| compound | symmetry | theory | net magnetic moment μ [μB/atom] |
|---|---|---|---|
| palladium gallium silicide (PdGaSi) | F-43m | LDA | 0.00 |
| intermetallic Na2Ag2Sn | R-3m | r²SCAN | 0.00 |
| KSr3SiCl3 | Pm-3m | r²SCAN+rVV10 | 0.00 |
| Ga4As3SCl | Pmn21 | vdW-DF3-opt2 | 0.00 |
| GaAsP2O8 | C2/c | r²SCAN | 0.00 |
| thorium bismuth antimonide (ThBiSb) | I4/mmm | r²SCAN+rVV10 | 0.00 |
| indium molybdenum sulfide (In2MoS2) | P-3m1 | r²SCAN+rVV10 | 0.00 |
| hexagonal Sb2Te | P-3m1 | r²SCAN | 0.00 |
| LiYF4 | I41/a | r²SCAN+rVV10 | 0.00 |
| lanthanum copper carbide (LaCuC2) | Amm2 | r²SCAN+rVV10 | 0.00 |
| cotunnite-type CaF2 | - | r²SCAN+rVV10 | 0.00 |
| calcium molybdenum oxide (CaMoO3) | Pnma | GGA-PBEsol | 0.00 |
| hafnium molybdenum germanide (Hf2MoGe2) | P4/mbm | r²SCAN | 0.00 |
| CsSnBr3 | P4/mbm | r²SCAN | 0.00 |
| potassium indium tin telluride (KInSnTe4) | I222 | r²SCAN+rVV10 | 0.00 |
| cesium rubidium bismuth oxide (Cs2RbBiO4) | Pmmn | r²SCAN+rVV10 | 0.00 |
| LiTaNbS4 | P2/m | LDA | 0.00 |
| barium lead hafnium oxide (Ba2PbHfO6) | R-3 | HSE | 0.00 |
| Sr3Au2O4Cl2 | I4/mmm | optB86b-vdW | 0.00 |
| Sc3PbN | Pm-3m | r²SCAN | 0.00 |
| LaYCF | R-3m | r²SCAN | 0.00 |
| NaCl-type HgO | - | optB86b-vdW | 0.00 |
| K3Si3B2O10Cl | C2 | r²SCAN | 0.00 |
| K2NaSi3B2O10Cl | P1 | r²SCAN | 0.00 |
| sodium lutetium indium oxide (Na2LuInO4) | R-3m | r²SCAN+rVV10 | 0.00 |
| zirconium tin nitride (Zr5Sn2N3) | R-3m | r²SCAN+rVV10 | 0.00 |
| BaRu2B2 | I4/mmm | r²SCAN | 0.00 |
| scandium silicide (ScSi2) | P6/mmm | r²SCAN | 0.00 |
| Tl2S | P-3m1 | r²SCAN+rVV10 | 0.00 |
| silver gold chloride (AgAuCl4) | I-4 | optB86b-vdW | 0.00 |
| barium titanium oxide (BaTiO3) | P63/mmc | r²SCAN | 0.00 |
| silver tin phosphide (AgSn3P4) | Pm-3m | r²SCAN | 0.00 |